ScIn2AlN4 (Pmm2) by r²SCAN+D3(BJ)-ATM (remark: without LO-TO splitting) -> highest-frequency Γ mode without LO–TO splitting 661 cm^-1
ZrAgAl₂ (P4/mmm) by PET-MAD-S 1.6 (machine-learned potential) (remark: without LO-TO splitting) -> highest-frequency Γ mode without LO–TO splitting 308 cm^-1
2H-YCuO₂, at a pressure of 10 GPa by DFT-PBEsol (remark: without LO-TO splitting) -> highest-frequency Γ mode without LO–TO splitting 791 cm^-1
NaBeSb (P6̄m2) by DFT-PBEsol (remark: without LO-TO splitting) -> highest-frequency Γ mode without LO–TO splitting 539 cm^-1